First-principles data

[DFT (r2SCAN)] a-InGaZnO4 cooled at a rate of 270 × 10¹² K/s, Ga atom (bonded to 5 O at 1.81 to 2.14 Å), sample 5, generated by quenching, no defect introduced (remark: such values missed their lab check; a learned potential made the glass): ⁷¹Ga quadrupolar coupling constant C_Q = -24.4 MHz, asymmetry parameter η of the electric field gradient tensor = 0.44